{"compound": "(10-10) Au3MgPd3 surface", "space_group": "P6_3/m, #176", "system": "12.8 Å film", "method": "DFT (PBEsol)", "electronic DOS in a window of about ±0.2 eV centered on the Fermi energy [states/eV per atom]": 0.318}
{"compound": "In3GaSe2S2", "space_group": "P3m1", "system": "neutral Ga-on-Se antisite (site 2 of 4), 48-atom cell", "method": "HSE06+D3(BJ)", "calculated widest band gap in the vicinity of the Fermi level [eV]": 0.837, "calculated energy separation between the highest filled and lowest empty states [eV]": 0.000}
{"compound": "Ba3PtAs4", "space_group": "Immm", "system": "neutral He interstitial, 40-atom cell, from the pure elements", "method": "r2SCAN+D3(BJ)", "ΔEf [eV]": 0.31}
{"compound": "RbScTe2", "space_group": "P63/mmc", "system": "neutral Rb interstitial, 32-atom cell", "method": "hybrid DFT (HSE06)", "remark": "doubtful", "net μ_spin per cell [μB]": 0.000, "maximum atom-resolved spin moment [μB]": 0.000}
{"compound": "scheelite-type BaMoO4", "space_group": "I41/a", "system": "Na substituting for Ba, 1 in 4", "measured": "undoped BaMoO4 (scheelite, I41/a): optical gap 4.3 eV (powder, solid-state synthesis at 900 C, crystallite size 154 nm, UV-Vis absorption)", "method": "hybrid DFT (HSE06)", "calculated widest band gap in the vicinity of the Fermi level [eV]": 4.833, "calculated energy separation between the highest filled and lowest empty states [eV]": 0.261, "net μ_spin per cell [μB]": 1, "maximum atom-resolved spin moment [μB]": 0.254}
{"compound": "AlCoTi", "space_group": "I4mm, #107", "system": "neutral Ti vacancy (V_Ti), 27-atom cell", "method": "DFT (PBEsol)", "electronic DOS in a window of about ±0.4 eV centered on the Fermi energy [states/eV per atom]": 0.881}
{"compound": "Pd2Ge", "space_group": "I4/mmm", "method": "hybrid DFT (HSE06)", "calculated band gap [eV]": 0.00}
{"compound": "Ba2YTaO6", "space_group": "I4/m", "system": "(100) surface, 5.9 Å film", "method": "r2SCAN+D3(BJ)-ATM", "surface energy σ [J m⁻²]": 1.23}
{"compound": "CaGeIn", "space_group": "P6_3/mmc, #194", "method": "rev-vdW-DF2", "C33 [GPa]": 46.79, "C44 [GPa]": 32.30, "Poisson's ratio (Voigt–Reuss–Hill average)": 0.263}
{"compound": "BaF4Mn", "space_group": "Cmc2_1, #36", "system": "Cr-for-Mn substitution (Cr_Mn), 1 in 4", "method": "HISS", "remark": "not the ground state", "calculated widest band gap in the vicinity of the Fermi level [eV]": 4.673, "calculated energy separation between the highest filled and lowest empty states [eV]": 4.673, "net μ_spin per cell [μB]": 19, "maximum atom-resolved spin moment [μB]": 4.448}
{"compound": "Sr4Bi2Sb", "space_group": "I-42d", "system": "Si substituting for Sb, 1 in 4", "method": "rev-vdW-DF2", "electronic DOS in a window of about ±0.4 eV centered on the Fermi energy [states/eV per atom]": 0.731}
{"compound": "(10-10) ClFr2H surface", "space_group": "R-3m, #166", "system": "8.2 Å film", "method": "DFT (r2SCAN)", "surface energy σ [J m⁻²]": 0.22}
{"compound": "Ag2Al", "space_group": "P-62m, #189", "system": "neutral Ag-on-Al antisite defect (Ag_Al) (site 2 of 2), 27-atom cell, Al-rich", "method": "DFT-LDA", "remark": "doubtful: it includes the strain energy of another functional's geometry", "ΔEf [eV]": 0.03}
{"compound": "laitakarite (Bi4Se3)", "system": "Cl-for-Se substitution (Cl_Se) (3-fold site), 1 in 12", "method": "rVV10", "energy of substitution [eV]": -0.41}
{"compound": "(101) Ag2InY3 surface", "space_group": "P4/mmm, #123", "system": "13.7 Å film", "method": "DFT (PBEsol)", "electronic DOS in a window of about ±0.2 eV centered on the Fermi energy [states/eV per atom]": 0.966}
{"compound": "In2AlGa5Te4S4", "space_group": "Cm", "method": "GW (G0W0 from r2SCAN)", "calculated band gap [eV]": 0.78}